Computed values

amorphous SiO2 with 1.4 free OH per nm², etch step (*O)SiF3 + HF(g) + HF(g) → *OH + HF(g) + SiF4(g) (HF breaking the last Si-O back bond, with a second HF as the proton's relay; once the site has reacted with 2 HF), at the Si that starts bonded to F at 1.56, F at 1.57, F at 1.58 and O at 1.59 Å, whose 1.59 Å bond breaks, 1.45 nm² cell by HSE06-D3(BJ)//r2SCAN+rVV10 (remark: not checked against measurements; one patch of a glass that a learned potential made; one site of one small amorphous model; the surface is metastable, as it has a lower form) → pre-reaction coadsorption energy of the two molecules (negative values indicate binding) -1.15 eV, reaction energy ΔEr (free reactants → free products) 0.04 eV, overall reaction energy at the best site identified (reactants and products both separated) -0.04 eV, E(adsorbed products) − E(separated reactants) -0.88 eV, total desorption energy of the two gaseous products 0.92 eV